Computed values

We ran HSE06+D3 on CBrN (I4mm) (at 4 GPa) and found that its lowest optical phonon at the zone centre (negative if imaginary) is 176.4 cm⁻¹.
When W3Pt (Pm-3n, No. 223) (using the V3Pt cell parameters) is calculated with r2SCAN, the bulk modulus is 556 GPa.